DFT results

| crystal | case | method | remark | E(pre-reaction complex) − E(surface) − E(gas-phase reactant) [eV] |
|---|---|---|---|---|
| amorphous SiO2 with a surface OH density of 4.1 nm⁻² | reaction O-H* + MgCp2 → O-Mg(C5H5)* + CpH (first ligand exchange), 1.45 nm² surface cell | rev-vdW-DF2//r²SCAN+rVV10 | not checked against measurements; a ligand has slipped in that state; one patch of a glass that a learned potential made; the reference surface relaxed to a lower form | -1.09 |